GaP (gallium phosphide), point defect Pd_Ga, μ_tot(q = +1) = 2 μB, μ_tot(q = 0) = 3 μB
functional: r²SCAN
remark: the spin is unsure; such barriers missed their lab check, and real ones can be far lower
Marcus capture barrier (hole capture at charge 0): 0.00 eV